Computed values

epi-Si₀.₅Ge₀.₅ on (001) Si with no strain relaxation, Ge atom (bonded to 1 Si at 2.41 Å and 2 Ge at 2.45 to 2.52 Å; 2.1 Å from the defect's centre; 6.2 Å into the Si0.5Ge0.5 from the interface) at a Si vacancy (charge -1; spin moment 1 μB; 4.9 Å into the Si0.5Ge0.5 from the interface) in a stack; HSE06 ΔSCF (remark: atoms' shifts narrowly missed their lab check; one small model of the interface; the mean of any spin-split line); Ge 2p BE shift (reference: mean line position inside defect-free Si₀.₅Ge₀.₅): -0.75 eV
corundum (Al₂O₃), substitutional C on the Al site paired with substitutional Ge on the Al site (CAl–GeAl), charge 0, atom: Ge with 6 O at 1.86 to 1.94 Å, part of the defect; HSE06 ΔSCF on r2SCAN geometries (remark: such values missed their lab check); Ge 2p BE shift referenced to the germanium-on-aluminum defect with charge +1: -1.05 eV
Ge(001)–HfO₂ interface, Ge atom (bonded to 1 F at 1.78 Å and 3 Ge at 2.45 to 2.46 Å; bonded to the added F; 0.7 Å into the Ge from the interface) at a Ge dangling bond (backed by three Ge) with added F (charge 0; 0.1 Å into the amorphous HfO2 from the interface) in a stack; HSE06 ΔSCF (remark: atoms' shifts narrowly missed their lab check; one small model of the interface; includes a wider rearrangement of the stack; atoms move off their sites); Ge 2p binding energy shift with respect to the same atom without the defect: 0.36 eV
diamond-cubic Ge, N–vacancy pair (NGe–VGe), at the measured lattice, charge -1, atom: Ge with 1 N at 1.95 Å and 3 Ge at 2.47 to 2.53 Å, 2.0 Å from the defect; PBEsol ΔSCF on r2SCAN geometries (remark: such values missed their lab check; the ground state's spin is unsure; one k-point can split like atoms by about 0.3 eV; less sure, as charge may have moved towards the hole); Ge 2p core-level shift (CLS) referenced to the ideal bulk crystal: 0.23 eV
atomistic model 2 of GeO₂ on the (001) surface of germanium, Ge atom (bonded to 5 O at 1.78 to 1.88 Å; 1.9 Å from the defect's centre; 5.0 Å into the amorphous GeO2 from the interface) at an O dangling bond (backed by one Ge) (charge -1; 4.4 Å into the amorphous GeO2 from the interface) in a stack; HSE06 ΔSCF (remark: atoms' shifts narrowly missed their lab check; one small model of the interface); Ge 2p binding energy shift with respect to the same atom without the defect: -1.21 eV
SiO₂-capped Si₀.₇₅Ge₀.₂₅(001) pseudomorphically strained to silicon, Ge atom (bonded to 4 Si at 2.41 to 2.70 Å; 2.1 Å from the defect's centre; 6.6 Å into the Si0.75Ge0.25 from the interface) at a Ge vacancy (charge -2; 7.7 Å into the Si0.75Ge0.25 from the interface) in a stack; HSE06 ΔSCF (remark: atoms' shifts narrowly missed their lab check; one small model of the interface; the alloy is an ordered stand-in); Ge 2p binding energy shift with respect to the same atom without the defect: -1.06 eV